| Crystal | Space group | System | Theory | Remark | Result |
|---|---|---|---|---|---|
| CdSr2BaTe4 | P2/m | - | WC | - | hole effective mass m_h* harmonically averaged over directions 0.251 mₑ |
| HgCdBeSe3 | P3m1 | (0001) biaxial strain, ε = +0.5% | GLLB-SC | - | hole effective mass m_h* harmonically averaged over directions 0.229 mₑ |
| AuKCl4 | C2/c | - | DFT (PBEsol) | - | hole effective mass m_h* harmonically averaged over directions 2.296 mₑ |
| B5PAs3Sb | R3m | - | vdW-DF3-opt1 | - | hole effective mass m_h* harmonically averaged over directions 0.293 mₑ |
| Cu4Al2InBS8 | C2 | -1% biaxial strain in the (001) plane | SCAN | - | hole effective mass m_h* harmonically averaged over directions 0.929 mₑ |
| CaRb2Se2O8 | R-3m | (0001) biaxial strain, ε = -0.75% | DFT (r2SCAN) | doubtful | hole effective mass m_h* harmonically averaged over directions 4.226 mₑ |
| SnMnTl4F12 | R-3m | (0001) biaxial strain, ε = +1% | DFT (PBEsol) | - | hole effective mass m_h* harmonically averaged over directions 2.494 mₑ; largest single-site spin moment (m_max) 2.680 μ_B; elastic strain energy 0.002 meV per atom; average in-plane stress (σ_xx + σ_yy)/2 (tensile > 0) 0.260 GPa |
| alpha-GaCuO2 | - | sheared by +3.38% between the [1-100] and [0001] axes | DFT (r2SCAN) | doubtful | hole effective mass m_h* harmonically averaged over directions 2.055 mₑ |
| TlAuBr4 | C2/m | - | hybrid DFT (HSE06) | doubtful | hole effective mass m_h* harmonically averaged over directions 1.739 mₑ |
| Ta2O5 | C2/m | uniaxially strained by +2.4% along [001] | mBJ | doubtful | hole effective mass m_h* harmonically averaged over directions 1.724 mₑ |
| WMg3N4 | C2/m | (001) biaxial strain, ε = +1% | mBJ | - | hole effective mass m_h* harmonically averaged over directions 0.980 mₑ |
| post-perovskite Al2O3 | - | - | DFT (r2SCAN) | - | hole effective mass m_h* harmonically averaged over directions 1.040 mₑ |